compound; case; method; remark; free-surface segregation energy from a substitutional site in bulk IrAl (negative if bound) (solute on the TaN fracture surface) [eV]
Mn_Al substitutional defect at the coincidence-site interface of IrAl(110) and Ta-terminated WC-structured TaN(0001); one impurity atom per 1.14 nm², near-coincidence match of 9:16 surface cells, in-plane rotation 5.9°, misfit accommodated by straining TaN -0.4% and -4.2%; r2SCAN meta-GGA; "not checked against measurements; an idealized interface, with no sites tried inside the TaN; the host has moments that may be an artifact; the conductor would break within itself first"; 2.96